Crystal & Case & Functional & Remark & Shortest Ru-Al distance (adsorbate Ru, surface Al) [Å] & Shortest O-Al distance (adsorbate O, surface Al) [Å] & Maximum Ru–O bond distance in the adsorbate [Å] \\
\hline
RuO2 adsorbed on O-precovered (20.5 nm⁻²) Al-terminated RuAl(100) & supercell area of 1.07 nm² & rev-vdW-DF2 & the surface itself rearranges; the layer rearranges into a higher form than its reference, and a lower one may exist; an adsorbed state may be short-lived; the layer has a lower arrangement that the search missed; may include a further rebuilding of the surface & 2.50 & 1.86 & 1.94 \\